Calculations on zinc-blende AlP [F-43m] (-1% biaxial strain in the (001) plane) with GW (G0W0@PBE) yield a calculated band gap of 2.26 eV. In experiments on unstrained AlP (F-43m), the band gap is 2.45 eV (300 K, indirect).